r2SCAN meta-GGA run on amorphous 2:3:1 indium-gallium-zinc oxide, O atom (bonded to 3 In and 1 Ga at 1.90 to 2.41 Å), sample 5, generated by quenching, no defect introduced (remark: such values missed their lab check; a learned potential made the glass) finished: quadrupole coupling C_Q of ¹⁷O = -2.95 MHz, field-gradient asymmetry η = 0.87
HSE06 ΔSCF on r²SCAN+rVV10 geometries run on α-cristobalite-type SiO₂(101) with a surface OCH₃ concentration of 4.9 × 10¹⁸ m⁻², Si atom (in Cl3Si; bonded to 3 Cl, and to O of the surface) of reacted SiCl4 (split into Cl3Si (on O) and CH3Cl (with CH3 from the slab, with no bond to the surface)), θ = 0.61 nm⁻² (remark: not checked against measurements; other products may be lower) finished: core-level Si 2p3/2 binding-energy shift (relative to Si bonded to 4 Cl in gaseous SiCl4) = -1.61 eV